Calculated properties

Within DFT (PBEsol), the (110) surface plane of orthorhombic TbDy2Pd (Pnma) is found to have a surface energy of 1.20 J m-2.

Within r2SCAN meta-GGA, the (010) surface plane of cation-ordered wurtzite Zn3WN4 is found to have a surface energy of 0.98 J m-2.

Within r²SCAN+rVV10, the (310) surface plane of cubic Er2MgTe4 (Fd-3m) is found to have a surface energy of 0.64 J m-2.

The (100) surface plane of triclinic Ag8Hg3Sn4WSe16 (P1) was studied in r²SCAN+rVV10, where its surface energy equals 0.26 J m-2.

Within r2SCAN meta-GGA, the (103) surface plane of tetragonal Ba11Sr4YO16 (I4/mmm) is found to have a surface energy of 0.52 J m-2.

The (11-20) surface plane of trigonal ZnHfN2 (P3m1) was studied in r2SCAN meta-GGA, where its surface energy equals 1.72 J m-2.

Within r2SCAN meta-GGA, the (13-1) surface plane of monoclinic Gd7YGa8O24 (Cm) is found to have a surface energy of 1.51 J m-2.

Within r²SCAN+rVV10, the (111) surface plane of kieserite (MgSO4·H2O) is found to have a surface energy of 0.65 J m-2.

Within r²SCAN+rVV10, the (11-20) surface plane of hexagonal Rb3Bi is found to have a surface energy of 0.30 J m-2.

Within r²SCAN+rVV10, the (100) surface plane of monoclinic Hf2CoIn (C2/m) (nonmagnetic calculation) is found to have a surface energy of 1.98 J m-2.

The (001) surface of Fe8Al (I4/mmm) was studied in r2SCAN meta-GGA, where its surface energy equals 2.27 J m-2.

The (001) surface plane of orthorhombic MgNi2Bi4 (Cmcm) (nonmagnetic calculation) was studied in r²SCAN+rVV10, where its surface energy equals 0.30 J m-2.

Within r2SCAN meta-GGA, the (312) surface plane of tetragonal SrIr2Al9 (I41/amd) is found to have a surface energy of 1.12 J m-2.

The (112) surface of MnRh5Zn6 (Immm) was studied in r2SCAN meta-GGA, where its surface energy equals 1.78 J m-2.

Within r2SCAN meta-GGA, the (130) surface plane of tetragonal InAl4Sb5 (I-4) is found to have a surface energy of 0.69 J m-2.

Within r2SCAN meta-GGA, the (101) surface plane of MAB phase Mn2AlB2 (Cmmm) is found to have a surface energy of 2.12 J m-2.